Calculated properties

- SrSnO2 (space group Pmmn): PBEsol formation enthalpy -2.03 eV per atom
- orthorhombic LiAuO2 (space group Cmcm): r2SCAN formation enthalpy -0.88 eV per atom
- VAu3 (space group P4/mmm): mBEEF (remark: not the ground state; doubtful) formation enthalpy -0.08 eV per atom
- Cr3Si-type Mo3Sn: optB88-vdW formation enthalpy 0.14 eV per atom
- monoclinic Cd3TeS2 (space group C2): TM (remark: doubtful: it includes the strain energy of another functional's geometry) formation enthalpy -0.46 eV per atom
- monoclinic Ba9Te2Se (space group C2/m): r2SCAN formation enthalpy -0.99 eV per atom
- RbPtH2 (space group Cmcm): OFR2 formation enthalpy -0.30 eV per atom
- hexagonal TaTiGe (space group P-62m): PBEsol formation enthalpy -0.54 eV per atom
- In3BP2Sb2 (space group Pmm2): PET-MAD-S 1.6 (machine-learned potential) formation enthalpy 0.04 eV per atom
- Ti2GaAl3 (space group Cmmm): LDA formation enthalpy -0.47 eV per atom
- trigonal Hf3SSe4Te (space group P3m1): HSE06+D3(BJ) formation enthalpy -1.49 eV per atom
- orthorhombic Mo2Pb3Sb (space group Fmm2): PET-OMat-S (machine-learned potential) formation enthalpy 0.33 eV per atom